DFT results

At the SCAN level, Ti4N4SO (Cm) (remark: doubtful: it includes the strain energy of another functional's geometry) shows an energy of mixing from Ti2N2O and Ti2N2S in the Cmc21 structure of 1.719 meV/atom.